[r2SCAN+rVV10] Na2Te (Fm-3m, cubic): cell parameter a = 7.239 angstrom; vs experimental value: a = 7.31 Å (fluorite, X-ray diffraction)
[r2SCAN+U] calcite-type FeBO3 (R-3c): cell parameter a = 4.633 angstrom, unit-cell parameter c = 14.535 angstrom; vs experimental value: a = 4.626, c = 14.496 Å (calcite structure)